{"compound": "Te2PtS6", "space_group": "C2/m, No. 12", "method": "HSE06+D3", "computed direct band gap [eV]": 1.538}
{"compound": "PdCoNiAuIn6", "space_group": "Pm, No. 6", "system": "(001) biaxial strain, ε = -3%", "method": "DFT-r2SCAN", "computed energy gap [eV]": 0.00}
{"compound": "Ti6CoS2", "space_group": "P-62m, No. 189", "method": "DFT-PBEsol", "ΔE_f [eV atom⁻¹]": -0.90}
{"compound": "Ba3SiO", "space_group": "Imma", "method": "DFT-r2SCAN", "remark": "doubtful: the gap is so narrow that the bands may be inverted", "electron band mass [m_e]": 0.19}
{"compound": "hexagonal Mn3Sn", "space_group": "P63/mmc", "method": "BEEF-vdW", "computed energy gap [eV]": 0.00, "experiment": "band gap = 0 eV (a metal, no gap)"}
{"compound": "Sn3SiS4Se4", "space_group": "P2/m, No. 10", "system": "(100) biaxial strain, ε = +1.5%", "method": "HSE06+D3", "computed energy gap [eV]": 1.51}
{"compound": "Au2SiSe3", "space_group": "Cmc21, No. 36", "method": "DFT (LDA)", "remark": "doubtful: it relaxed to a cell whose proportions differ from the given one's by over 8%", "ΔE_f [eV atom⁻¹]": -0.10}
{"compound": "Nb2Mo2Cr6CoNi", "space_group": "P2/m, No. 10", "method": "r²SCAN+rVV10", "mean density of states in a window of roughly ±0.4 eV centred on E_F [states/eV per atom]": 1.127}